Computed values

Calculations on a regular C-C bond with added F near the interface of SiO2 on the polar faces of 4H-SiC (model 4) (1.1 Å into the 4H-SiC from interface 1, the Si face, (0001), of 4H-SiC against SiO2) with TASK (remark: one site in one model; a metastable level in HSE06; the passivant doesn't stay bonded at the defect; the defect moves or rebonds away from this site; its depth differs with its charge; the same calculation in HSE06 missed its lab check) yield a 0/-1 trap level above the valence band edge of 4H-SiC of 0.50 eV.